Computed values

Crystal & Space group & expt. & Functional & Remark & Result \\
\hline
GaAlIn₂AsSb₃ & Amm2 & - & DFT-PBEsol & doubtful & Voigt–Reuss–Hill shear modulus 24.44 GPa; aggregate Young's modulus Y (VRH) 62.97 GPa; isotropic Poisson ratio (VRH) 0.288; Vickers hardness (empirical model) 3.691 GPa; polycrystalline longitudinal sound velocity 3.946 km s⁻¹; vt (polycrystal) 2.153 km s⁻¹ \\
RuTiTaHfO₈ & P1̄ & - & SevenNet-0 (machine-learned potential) & - & Voigt–Reuss–Hill shear modulus 72.20 GPa; aggregate Young's modulus Y (VRH) 194.3 GPa; maximum zone-centre phonon frequency ω_max of the modelled cell 710.9 cm⁻¹; isotropic Poisson ratio (VRH) 0.346; polycrystalline longitudinal sound velocity 6.372 km s⁻¹; vt (polycrystal) 3.095 km s⁻¹ \\
SnGeO₄ & Cmmm & - & DFT-PBEsol & - & Voigt–Reuss–Hill shear modulus 94.04 GPa; aggregate Young's modulus Y (VRH) 241.1 GPa \\
Li6AsPO8 & Pm & - & DFT-PBEsol & - & Voigt–Reuss–Hill shear modulus 39.30 GPa; aggregate Young's modulus Y (VRH) 99.61 GPa; maximum zone-centre phonon frequency ω_max of the modelled cell 996.4 cm⁻¹; mixing energy relative to Li₃PO₄ and Li₃AsO₄ in the Pmn21 structure 2.033 meV atom⁻¹; isotropic Poisson ratio (VRH) 0.267; polycrystalline longitudinal sound velocity 6.599 km s⁻¹ \\
ZrHfSnBaO₆ & Fmm2 & - & MACE-MPA-0+D3(BJ) (machine-learned potential) & - & Voigt–Reuss–Hill shear modulus 62.84 GPa; aggregate Young's modulus Y (VRH) 164.8 GPa; maximum zone-centre phonon frequency ω_max of the modelled cell 765.6 cm⁻¹; mixing energy relative to BaSnZr₂O₆ and BaSnHf₂O₆ in the Pmm2 structure 0.341 meV atom⁻¹; isotropic Poisson ratio (VRH) 0.312; polycrystalline longitudinal sound velocity 5.746 km s⁻¹ \\
Sc₂InAlN₄ (scandium indium aluminum nitride) & C2/m & - & PET-OMAD-S (machine-learned potential) & - & Voigt–Reuss–Hill shear modulus 119.7 GPa; aggregate Young's modulus Y (VRH) 300.4 GPa; isotropic Poisson ratio (VRH) 0.255; polycrystalline longitudinal sound velocity 8.114 km s⁻¹; vt (polycrystal) 4.656 km s⁻¹; θD from the mean sound velocity 696.3 K \\
Pb3S2Se & P-3m1 & - & PET-OMat-S (machine-learned potential) & - & Voigt–Reuss–Hill shear modulus 25.10 GPa; aggregate Young's modulus Y (VRH) 64.15 GPa; elastic constant C11 79.79 GPa; elastic constant C12 26.27 GPa; elastic constant C13 38.18 GPa; elastic constant C33 68.42 GPa \\
Na2AgCu3Cl6 & P31m & - & PET-OMat-S (machine-learned potential) & - & Voigt–Reuss–Hill shear modulus 6.81 GPa; aggregate Young's modulus Y (VRH) 19.06 GPa; maximum zone-centre phonon frequency ω_max of the modelled cell 238.4 cm⁻¹; mixing energy relative to AgCuCl₂ and NaCuCl₂ in the P3m1 structure -5.133 meV atom⁻¹ \\
Pd & Fm-3m & shear modulus = 48 GPa (polycrystal, 298 K), Young's modulus = 121 GPa, C11 = 227 GPa (cubic, single crystal, 298 K, adiabatic), C12 = 173 GPa (fcc), C44 = 71.73 GPa (cubic, single crystal, 300 K), Poisson's ratio = 0.39 (296 K, annealed) & DFT-r2SCAN & - & Voigt–Reuss–Hill shear modulus 37.95 GPa; aggregate Young's modulus Y (VRH) 106.6 GPa; elastic constant C11 213.0 GPa; elastic constant C12 174.1 GPa; elastic constant C44 59.24 GPa; isotropic Poisson ratio (VRH) 0.405 \\
Hg₂Al₃InSe₈ (mercury aluminum indium selenide) & C2 & - & PET-OMAD-S (machine-learned potential) & - & Voigt–Reuss–Hill shear modulus 19.29 GPa; aggregate Young's modulus Y (VRH) 48.50 GPa; maximum zone-centre phonon frequency ω_max of the modelled cell 380.0 cm⁻¹; mixing energy relative to HgIn₂Se₄ and HgAl₂Se₄ in the I4̄ structure 1.654 meV atom⁻¹; isotropic Poisson ratio (VRH) 0.257; polycrystalline longitudinal sound velocity 3.238 km s⁻¹ \\
AlIn₄As₃PSb & P1 & - & PET-OMAD-S (machine-learned potential) & - & Voigt–Reuss–Hill shear modulus 25.95 GPa; aggregate Young's modulus Y (VRH) 67.30 GPa; maximum zone-centre phonon frequency ω_max of the modelled cell 383.3 cm⁻¹; mixing energy relative to In₄AlP₄Sb and In₄AlAs₄Sb in the I4̄ structure 0.378 meV atom⁻¹ \\
TiTaRu₂ intermetallic & P4/mmm & - & PET-MAD-S 1.6 (machine-learned potential) & - & Voigt–Reuss–Hill shear modulus 76.98 GPa; aggregate Young's modulus Y (VRH) 199.2 GPa; elastic constant C11 252.1 GPa; elastic constant C12 110.2 GPa; elastic constant C13 121.0 GPa; elastic constant C33 242.1 GPa \\